Simulation summary

KNaMnH6 in F-43m; DFT-PBEsol; mass per unit volume 1.780 g cm⁻³; ⟨d_NN⟩ 1.885 Å; unit-cell parameter a 7.716 Å; average bond length from K to its 12 closest atoms 2.743 Å; average bond length from Na to its 12 closest atoms 2.743 Å
NiPd3Ge4 in Cc, no. 9; DFT (r2SCAN); mass per unit volume 8.964 g cm⁻³; ⟨d_NN⟩ 2.446 Å; unit-cell parameter a 7.092 Å; lattice constant b 11.35 Å; unit-cell parameter c 7.094 Å; angle β between the conventional lattice vectors a and c 119.8 degrees